## ZrSSe/In2Se3-up bilayer
r2SCAN+rVV10 with HSE06 band edges results
remark: this method failed a lab check: barrier for holes
valence-band offset (In$_2$Se$_3$-up minus ZrSSe): -0.563 eV

## ZrSe$_2$/PdSe$_2$ bilayer
r2SCAN+rVV10 with HSE06 band edges results
remark: this method failed a lab check: barrier for holes
valence-band offset (PdSe$_2$ minus ZrSe$_2$): -0.035 eV

## MoSe$_2$/TeO$_2$ bilayer
r2SCAN+rVV10 with HSE06 band edges results
remark: this method failed a lab check: barrier for holes
valence-band offset (TeO$_2$ minus MoSe$_2$): -1.031 eV

## ZrSSe/PdSe$_2$ bilayer
r2SCAN+rVV10 with HSE06 band edges results
remark: this method failed a lab check: barrier for holes
valence-band offset (PdSe$_2$ minus ZrSSe): 0.262 eV